DFT results

crystal & symmetry & functional & result \\
\hline
Cs1 F4 Sc1 & P4/mmm & DFT (r2SCAN) & ε$_s$ 11.7 \\
NaSrCd$_2$ & Fm$\bar{3}$m, #225 & a learned potential, on a structure that the potential relaxed and DFT didn't & mean atomic volume of the structure optimised with a machine-learned potential and not with DFT 29.39 A^3/atom; ΔE$_f$ with both energy and relaxation from an ML potential instead of DFT -0.128 eV atom⁻¹; machine-learned force field energy above the hull of competing phases (MLFF-optimised geometry, not optimised by DFT) 121 meV/atom \\
LiAgSe & P4/nmm, #129 & hybrid DFT (HSE06) & computed band gap 1.60 eV \\
Sr(IO$_3$)$_2$ & P2$_1$, #4 & DFT (r2SCAN) & hydrostatic piezoelectric charge coefficient 11.5 pC/N; highest piezoelectric charge constant in shear 52.0 pC/N; maximum thickness-shear electromechanical coupling coefficient k² 33.4 % \\